First-principles data

compound & case & method & remark & ¹¹⁵In quadrupolar coupling constant C_Q [MHz] \\
\hline
a-InGaZnO4 & In atom (bonded to 5 O; 2.81 Å from the defect) at an O vacancy holding one H (charge -1; as H on metal; the missing O was bonded to 3 In and 1 Zn; nearest metals In at 2.1 Å, Zn at 2.3 Å, In at 2.5 Å, In at 2.8 Å and Ga at 3.0 Å) & HSE06 on r2SCAN geometries & such values missed their lab check, which had only other elements; a learned potential made the glass; it may ionize in a larger cell; metals trap two of the electrons, and in HSE06 such forms are almost never as stable as charge +1; includes a lasting rearrangement of the glass; the sign means little, as η is near 1 & -173 \\